Computed values

wurtzite GaN, (V_Ga–Zn_Ga) defect complex, charge -1, spin 3/2, about C1 symmetry, nucleus: Ga with 4 N at 1.93 to 1.95 Å, 5.16 Å from the atom with the most spin; PBEsol on HSE06 geometries (remark: the isotropic part lacks core polarization); Fermi contact term for ⁶⁹Ga -28.1 MHz; ⁶⁹Ga anisotropic hyperfine parameter b (A∥ = a + 2b) 1.05 MHz